Within r²SCAN molecular dynamics, the recoil ejection of Mo from the surface of monolayer of MoS2 with S replaced by O at 0.7 per nm² (surface-normal outward recoil, Mo with 5 Mo-S / 1 Mo-O bonds to the surface, 1.63 Å below the topmost atom, lateral cell 1.40 nm², 0 K) (remark: not checked against measurements; it probably has to squeeze past another atom; from the kinematics of one elastic head-on hit from behind, so not a sputtering threshold) is found to have a minimum incident He ion energy to reach the recoil threshold of 142 eV, a minimum incident Ne ion energy to reach the recoil threshold of 38.0 eV, a minimum incident Ar ion energy to reach the recoil threshold of 26.3 eV, a minimum incident Kr ion energy to reach the recoil threshold of 21.9 eV, a minimum incident Xe ion energy to reach the recoil threshold of 22.4 eV and an electron energy Ee required to produce the threshold recoil in a head-on elastic collision of 601 keV.

The recoil ejection of H from the surface of initially bare β-Si3N4(10-10), then modified (added HF: 0.8 per nm²) (hydrogen at a depth of 1.33 Å from the slab's highest atom, attached through 1 H–N bond, recoiling perpendicularly outward, 0 K, 1.32 nm² cell) was studied in r²SCAN molecular dynamics (remark: not checked against measurements; from the kinematics of one elastic head-on hit from behind, so not a sputtering threshold), where its minimum incident He ion energy to reach the recoil threshold equals 7.32 eV, its minimum incident Ne ion energy to reach the recoil threshold equals 26.0 eV, its minimum incident Ar ion energy to reach the recoil threshold equals 49.0 eV, its minimum incident Kr ion energy to reach the recoil threshold equals 100 eV, its minimum incident Xe ion energy to reach the recoil threshold equals 156 eV and its electron energy Ee required to produce the threshold recoil in a head-on elastic collision equals 2.16 keV.

The recoil ejection of Br from the surface of initially bare Si(100), with buckled dimers (p(2×2)), then modified (added HBr: 6.8 per nm²) (kick along the outward normal to the Br atom, which has 1 Br-Si bond to the surface and is outermost, 1.18 nm² cell at 0 K) was studied in r²SCAN molecular dynamics (remark: this method missed its lab check on differences between elements' cohesive energies; may be off, as the trajectory didn't conserve energy well; from the kinematics of one elastic head-on hit from behind, so not a sputtering threshold), where its minimum incident He ion energy to reach the recoil threshold equals 22.0 eV, its minimum incident Ne ion energy to reach the recoil threshold equals 6.22 eV, its minimum incident Ar ion energy to reach the recoil threshold equals 4.50 eV, its minimum incident Kr ion energy to reach the recoil threshold equals 4.01 eV, its minimum incident Xe ion energy to reach the recoil threshold equals 4.26 eV and its electron energy Ee required to produce the threshold recoil in a head-on elastic collision equals 129 keV.

Within r²SCAN molecular dynamics, the recoil ejection of Cl from the surface of initially bare Mo(110), then modified (added Cl: 4.8 per nm²) (kick along the outward normal to the Cl atom, which has 3 Cl-Mo bonds to the surface and lies 0.01 Å below the highest atom, 0.84 nm² cell at 0 K) (remark: this method missed its lab check on differences between elements' cohesive energies; the fragment may still share charge with the slab where its flight was stopped; from the kinematics of one elastic head-on hit from behind, so not a sputtering threshold) is found to have a minimum incident He ion energy to reach the recoil threshold of 12.6 eV, a minimum incident Ne ion energy to reach the recoil threshold of 4.98 eV, a minimum incident Ar ion energy to reach the recoil threshold of 4.62 eV, a minimum incident Kr ion energy to reach the recoil threshold of 5.51 eV, a minimum incident Xe ion energy to reach the recoil threshold of 6.88 eV and an electron energy Ee required to produce the threshold recoil in a head-on elastic collision of 69.6 keV.

The recoil ejection of Cl from the surface of clean Ge(100)-p(2×2) buckled-dimer surface after addition of 6.3 HCl per nm² (chlorine at the very top of the slab, attached through 1 Cl–Ge bond, recoiling perpendicularly outward, 0 K, 1.28 nm² cell) was studied in r²SCAN molecular dynamics (remark: this method missed its lab check on differences between elements' cohesive energies; from the kinematics of one elastic head-on hit from behind, so not a sputtering threshold), where its minimum incident He ion energy to reach the recoil threshold equals 13.1 eV, its minimum incident Ne ion energy to reach the recoil threshold equals 5.16 eV, its minimum incident Ar ion energy to reach the recoil threshold equals 4.79 eV, its minimum incident Kr ion energy to reach the recoil threshold equals 5.71 eV, its minimum incident Xe ion energy to reach the recoil threshold equals 7.13 eV and its electron energy Ee required to produce the threshold recoil in a head-on elastic collision equals 72.1 keV.

Within r²SCAN molecular dynamics, the recoil ejection of Ga from the surface of clean GaN(10-10) surface (25° off-normal (outward) kick at a random open azimuth on the Ga atom 0.26 Å under the highest atom, 3-fold Ga-N bonded to the surface, 0.99 nm² surface cell at 0 K) (remark: not checked against measurements; from the kinematics of one elastic head-on hit from behind, so not a sputtering threshold) is found to have a minimum incident He ion energy to reach the recoil threshold of 50.6 eV, a minimum incident Ne ion energy to reach the recoil threshold of 14.9 eV, a minimum incident Ar ion energy to reach the recoil threshold of 11.2 eV, a minimum incident Kr ion energy to reach the recoil threshold of 10.5 eV, a minimum incident Xe ion energy to reach the recoil threshold of 11.5 eV and an electron energy Ee required to produce the threshold recoil in a head-on elastic collision of 263 keV.

The recoil ejection of Cu from the surface of clean (100) surface of copper (θ_kick = 25° (outward normal = 0°), random open azimuth, outermost Cu held to the surface by 8 Cu-Cu bonds, 1.01 nm² lateral cell, 0 K) was studied in r²SCAN molecular dynamics (remark: this method missed its lab check on differences between elements' cohesive energies; may be off, as the trajectory didn't conserve energy well; a weaker kick sends it skimming sideways, and might free it in the end; from the kinematics of one elastic head-on hit from behind, so not a sputtering threshold), where its minimum incident He ion energy to reach the recoil threshold equals 29.7 eV, its minimum incident Ne ion energy to reach the recoil threshold equals 9.04 eV, its minimum incident Ar ion energy to reach the recoil threshold equals 6.98 eV, its minimum incident Kr ion energy to reach the recoil threshold equals 6.74 eV, its minimum incident Xe ion energy to reach the recoil threshold equals 7.53 eV and its electron energy Ee required to produce the threshold recoil in a head-on elastic collision equals 165 keV.

Within r²SCAN molecular dynamics, the recoil ejection of F from the surface of rearranged amorphous InGaZnO4 with OH, then modified by adding 5.2 HF per nm² (fluorine at a depth of 0.69 Å from the slab's highest atom, attached through 1 F–Zn bond, recoiling perpendicularly outward, 0 K, 1.16 nm² cell) (remark: not checked against measurements; the fragment may still share charge with the slab where its flight was stopped; a learned potential made the glass; from the kinematics of one elastic head-on hit from behind, so not a sputtering threshold) is found to have a minimum incident He ion energy to reach the recoil threshold of 10.9 eV, a minimum incident Ne ion energy to reach the recoil threshold of 6.26 eV, a minimum incident Ar ion energy to reach the recoil threshold of 7.16 eV, a minimum incident Kr ion energy to reach the recoil threshold of 10.4 eV, a minimum incident Xe ion energy to reach the recoil threshold of 14.2 eV and an electron energy Ee required to produce the threshold recoil in a head-on elastic collision of 51.5 keV.